At the ωB97M(2)//PBE0-D3(BJ) level, the gas-phase reaction Si(NCO)(NMe2)3 → Si(NMe2)3 + NCO (remark: not checked against measurements) shows a DH_298 (bond dissociation enthalpy) of 536.7 kJ mol⁻¹. According to PBE0-D3(BJ), the gas-phase reaction Si(OH)(OMe)3 → Si(OMe)3 + OH (remark: not checked against measurements) has a DH_298 (bond dissociation enthalpy) of 550.4 kJ mol⁻¹ and a reaction entropy at 298 K and 1 bar of 159 J/(mol K). At the PBE0-D3(BJ) level, the gas-phase reaction TaMe4 → TaMe3 + Me (remark: a ground state's spin is unsure) shows a DH_298 (bond dissociation enthalpy) of 300.8 kJ mol⁻¹ and a reaction entropy at 298 K and 1 bar of 153 J/(mol K). At the ωB97M-V//PBE0-D3(BJ) level, the gas-phase reaction SeMe(NiPr2) → SeMe + NiPr2 (remark: not checked against measurements) shows a DH_298 (bond dissociation enthalpy) of 190.4 kJ mol⁻¹, a Gibbs free energy of reaction at 298 K and 1 bar of 135 kJ mol⁻¹, a Gibbs free energy of reaction at 500 K and 1 bar of 98 kJ mol⁻¹ and a Gibbs free energy of reaction at 700 K and 1 bar of 60 kJ mol⁻¹. At the ωB97M(2)//PBE0-D3(BJ) level, the gas-phase reaction Ni(CO)3(NCMe) → Ni(CO)2(NCMe) + CO (NCMe: acetonitrile) (remark: this method missed its lab check) shows a DH_298 (bond dissociation enthalpy) of 138.5 kJ mol⁻¹. At the CCSD(T)//PBE0-D3(BJ) level, the gas-phase reaction Ca(NEt2)2 → Ca(NEt2) + NEt2 (remark: not checked against measurements) shows a DH_298 (bond dissociation enthalpy) of 290.1 kJ mol⁻¹. According to ωB97M(2)//PBE0-D3(BJ), the gas-phase reaction Ge(SMe)4 → Ge(SMe)3 + SMe (remark: not checked against measurements) has a DH_298 (bond dissociation enthalpy) of 310.3 kJ mol⁻¹. According to ωB97M(2)//PBE0-D3(BJ), the gas-phase reaction GeCl3(NHtBu) → GeCl3 + NHtBu (remark: not checked against measurements) has a DH_298 (bond dissociation enthalpy) of 342.6 kJ mol⁻¹. At the PBE0-D3(BJ) level, the gas-phase reaction InMe2(OSiH3) → InMe2 + OSiH3 (remark: not checked against measurements) shows a DH_298 (bond dissociation enthalpy) of 400.1 kJ mol⁻¹ and a reaction entropy at 298 K and 1 bar of 155 J/(mol K). According to ωB97M(2)//PBE0-D3(BJ), the gas-phase reaction ScFCl2 → ScCl2 + F (remark: not checked against measurements) has a DH_298 (bond dissociation enthalpy) of 647.5 kJ mol⁻¹. At the r2SCAN-D4//PBE0-D3(BJ) level, the gas-phase reaction InCl3(PMe3) → InCl3 + PMe3 (remark: this method missed its lab check) shows a DH_298 (bond dissociation enthalpy) of 146.1 kJ mol⁻¹. According to PBE0-D3(BJ), the gas-phase reaction ZnMe(OMe) → Zn(OMe) + Me (remark: the same calculation in ωB97M-V missed its lab check) has a DH_298 (bond dissociation enthalpy) of 304.3 kJ mol⁻¹ and a reaction entropy at 298 K and 1 bar of 144 J/(mol K). According to ωB97M-V//PBE0-D3(BJ), the gas-phase reaction SnCl(NMe2)3 → Sn(NMe2)3 + Cl has a DH_298 (bond dissociation enthalpy) of 378.7 kJ mol⁻¹, a Gibbs free energy of reaction at 298 K and 1 bar of 338 kJ mol⁻¹, a Gibbs free energy of reaction at 500 K and 1 bar of 309 kJ mol⁻¹ and a Gibbs free energy of reaction at 700 K and 1 bar of 279 kJ mol⁻¹. At the CCSD(T)//PBE0-D3(BJ) level, the gas-phase reaction MoCpEt(CO)3 → MoCpEt(CO)2 + CO shows a DH_298 (bond dissociation enthalpy) of 91.9 kJ mol⁻¹. According to r2SCAN-D4//PBE0-D3(BJ), the gas-phase reaction HfI(NMe2)3 → HfI(NMe2)2 + NMe2 (remark: not checked against measurements) has a DH_298 (bond dissociation enthalpy) of 383.2 kJ mol⁻¹. At the r2SCAN-D4//PBE0-D3(BJ) level, the gas-phase reaction Al(iPr)3 → Al(iPr)2 + iPr (remark: not checked against measurements) shows a DH_298 (bond dissociation enthalpy) of 262.0 kJ mol⁻¹.